DFT results

| crystal | case | functional | remark | free energy rise between the two structures that determine the ωB97M-V barrier (25 °C) [kJ/mol] |
|---|---|---|---|---|
| HF<sub>2</sub>⁻-induced Si–Si cleavage of Si(SiH<sub>3</sub>)F<sub>2</sub>-SiH<sub>3</sub> in water (cluster model for Si) | plus 4 explicit H2O, etchant conc. 1 M, proceeding associatively | B3LYP-D4/C-PCM | this method missed its lab check | 75.3 |
| the aqueous cleavage of the Si-O bond of Si(CH3)(OH)2-OSiH3 (a cluster model of a low-k organosilicate) by OH⁻ | 4 further explicit waters, etchant at 1 mol/L, associative path | B3LYP-D4/C-PCM | this method missed its lab check | 78.3 |
| reaction of the H<sub>2</sub>PO<sub>4</sub>⁻ anion with Si(CH<sub>2</sub>SiH<sub>3</sub>)(OH)<sub>2</sub>–NHSiH<sub>3</sub> (model compound for SiCN) that cleaves the Si–N linkage in water | plus 3 explicit H2O, etchant conc. 1 M, proceeding associatively | B3LYP-D4/C-PCM | this method missed its lab check; ωB97M-V's Si-N barriers are far below those from measured etch rates | 55.1 |
| reaction of the HF<sub>2</sub>⁻ anion with Si(OH)<sub>2</sub>F–OSiH<sub>3</sub> (model compound for SiO<sub>2</sub>) that cleaves the Si–O linkage in water | plus 4 explicit H2O, etchant conc. 1 M, proceeding associatively | B3LYP-D4/C-PCM | this method missed its lab check | 39.1 |
| HCl attack on a Ti(OH)F<sub>2</sub>-OTi(OH)<sub>3</sub> cluster representing TiO<sub>2</sub> with Ti–O bond rupture in aqueous medium | microsolvated by 3 additional H2O, c(preassociated etchant) = 1 mol/L, entering ligand first adds to the metal center | B3LYP-D4/C-PCM | this method missed its lab check; the vibrations don't confirm a saddle; the metal has fewer neighbors than in many solids, so may react far more easily than its film; the metal may hold too few waters; ωB97M-V's barriers on metals are below measured ones; forms with a further bridge, which can be much lower, were left out | 36.5 |
| wet-chemical Si-Ge bond oxidation in SiGe (Si(OH)<sub>3</sub>-GeH<sub>3</sub> cluster) by aqueous H<sub>2</sub>O<sub>2</sub> containing HCl | 3 additional explicit water molecules, 1 M preassociated etchant, stepwise oxidation | B3LYP-D4/C-PCM | this method missed its lab check; ωB97M-V's barriers for Ge and SiGe are far above those from measured etch rates | 73.0 |
| acid hydrolysis of the Ti–O bond in the TiO<sub>2</sub> cluster model TiF<sub>3</sub>-OTi(OH)<sub>3</sub> by aqueous H<sub>3</sub>O⁺ | hydrolysis reaction, 3 additional explicit waters, etchant concentration 1 mol/L | B3LYP-D4/C-PCM | this method missed its lab check; the metal has fewer neighbors than in many solids, so may react far more easily than its film; the metal may hold too few waters; ωB97M-V's barriers on metals are below measured ones; forms with a further bridge, which can be much lower, were left out | 41.8 |
| aqueous Si-Ge scission with the HF/H<sub>3</sub>O⁺ pair as the etchant (SiH<sub>2</sub>(OH)-GeH<sub>3</sub> cluster for SiGe) | microsolvated by 3 additional H2O, c(preassociated etchant) = 1 mol/L, associative path | B3LYP-D4/C-PCM | this method missed its lab check; ωB97M-V's barriers for Ge and SiGe are far above those from measured etch rates | 100.8 |